Simulation summary

transition-state theory on rev-vdW-DF2//r2SCAN+rVV10 (no better than guessing on published processes) gives the initial uptake of tetrakis(ethylmethylamido)hafnium with no inhibitor on clean (111) surface of platinum in comparison with amorphous SiO2 bearing 4.1 OH per square nanometer (under 10 Pa of precursor) (remark: this method missed its lab check on sticking probabilities; first steps on ideal surfaces, not a film's selectivity; one patch of a glass that a learned potential made; the slab has a lower form; this approach missed its lab check on selectivity; uptake on Pt(111) may be too high; uptake on SiO2 may be too high) a log10 of the uptake rate on Pt(111) over that on SiO2 (150 °C) of 0.0, a log10 of the uptake rate on Pt(111) over that on SiO2 (250 °C) of 0.0 and a log10 of the uptake rate on Pt(111) over that on SiO2 (350 °C) of 0.0.